Calculated properties

formula & space group & case & method & result \\
\hline
ZrTiO4 & P2/c & (010) surface, ending in 2 O over Zr & r²SCAN & surface energy 0.77 J/m2 \\
rhombohedral Cu$_{15}$Pd$_{2}$Y$_{2}$ & R-3m, #166 & neutral Cu vacancy, 18f site at (0.3, 0, 0), Cu-rich conditions & r²SCAN & unrelaxed formation energy 1.01 eV; change of net moment 0.0 μB \\
FeCo2Ge2 & Pmma & Co and Fe on each other's sites, charge: 0 & r²SCAN & energy to exchange two nearby atoms 0.09 eV \\
orthorhombic RhPdCuS$_{4}$(101) surface & Imma, #74 & terminated by half a layer of Rh, with Cu beneath & r²SCAN & surface energy 0.92 J/m2 \\